DFT results

formula	symmetry	case	functional	result
CrNi	P4/mmm	(112) surface	r²SCAN	work function 3.97 eV
BiKMg	P4/nmm	temperature: 900, bands: hse06, carriers: holes, doping: 19	strained cells' levels (r2SCAN, without spin-orbit coupling)	holes' deformation potential 2.7 eV